Calculated properties

LDA predicts that InSiTe3 (P-31m, No. 162) has a theoretical band gap of 0.36 eV.

PBEsol+DMFT predicts that Au7PdNb (Imm2, No. 44) has a theoretical band gap of 0.00 eV.

HSE06 gives Ga3InAsSb3 (R3m, No. 160) a theoretical band gap of 0.00 eV.

HSE06 predicts that the Mo3Ta(110) surface (Fm-3m, No. 225) (d_slab = 6.7 Å) has a theoretical band gap of 0.00 eV.